DFT results

When BaPbAl4Se4Te4 (space group C222) is calculated with r²SCAN, the volume is 31.6 Å³ per atom.
When VCo$_4$Ga$_3$ (space group Cmcm, No. 63) is calculated with PET-OMat-S (machine-learned potential), the volume is 12.0 Å³ per atom.
When LiVSe2 (space group R3m) (+1.5% biaxial strain in the (0001) plane) is calculated with GGA-PBEsol, the volume is 16.7 Å³ per atom.
When LaPtGa$_2$ (space group Cmmm, No. 65) is calculated with GGA-PBEsol, the volume is 20.8 Å³ per atom.